First-principles data

DFT (r2SCAN) gives cadmium-site indium in cadmium oxide in No. 225 (x_In = 25%) an a-axis length of 4.759 Å, an avg. dopant–NN distance (6 neighbors) of 2.379 Å and a volume change per atom of 2.190 %.
DFT-PBE gives a neutral Ge vacancy in WGeSi in I4mm (27-atom cell, from the pure elements) (remark: doubtful: it includes the strain energy of another functional's geometry) an E_f of 1.47 eV.
PBE+D3(BJ) predicts that a sheet of WMoSSe3 in Pmn21 (2 layers) has a hole effective mass mh* harmonically averaged over directions of 1.224 m0.
DFT-PBEsol predicts that Ga3AsSb2 in No. 156 (remark: doubtful) has a density of states within about 0.4 eV of the Fermi energy of 0.051 states/eV per atom.
DFT-PBE gives Zn2CdMgO4 in No. 6 a hole effective mass mh* harmonically averaged over directions of 0.526 m0, a G_VRH of 34.15 GPa, a Young's modulus (Voigt–Reuss–Hill average) of 93.15 GPa, a highest Γ-point phonon frequency of the simulation cell of 525.6 1/cm and a ΔE_mix vs. Pmc21 CdZnO2 and Pmc21 MgZnO2 of 19.39 meV per atom.
DFT-PBE predicts that a neutral Al-on-As antisite (next to 4 Al) in GaAl3As4 in Amm2 (32-atom cell) (remark: doubtful: the moment doesn't fit the electron count, so bands are partly filled on this k-mesh) has a net spin magnetisation per cell of 1.332 Bohr magnetons and a largest single-site spin moment (m_max) of 0.446 Bohr magnetons.
r2SCAN+D3(BJ) gives sulfur-site phosphorus in Zr3S2Se4 in No. 164 (1-in-8 replacement) an a-axis length of 3.751 Å, a c-axis length of 18.02 Å, an avg. dopant–NN distance (3 neighbors) of 2.559 Å and a volume change per atom of -0.909 %.
DFT (LDA) predicts that the (110) alpha-tungsten monoboride surface in No. 141 (6.6 Å thick layer) has a work function Φ of 4.93 eV.
DFT-PBEsol gives Mn2CuAl in Pmmm a density of states within about 0.2 eV of the Fermi energy of 0.815 states/eV per atom, a ⟨vF⟩ of 3.126 10⁵ m/s, a spin polarization P close to the Fermi level of -33.21 % and a largest single-site spin moment (m_max) of 2.629 Bohr magnetons.
PBE+D3(BJ) predicts that TiZrN2Cl2 in No. 25 has a calculated band gap Eg of 1.02 eV.
PET-OMat-S (machine-learned potential) gives Ga2FeF9 in No. 164 a G_VRH of 51.53 GPa, a Young's modulus (Voigt–Reuss–Hill average) of 132.6 GPa, a C11 of 169.4 GPa, a C12 of 57.73 GPa, a C13 of 83.84 GPa and a C33 of 143.3 GPa.
PBE+D3(BJ) gives a sheet of SbP2 in P21/m (1 layer) a ΔEf of 0.42 eV atom⁻¹.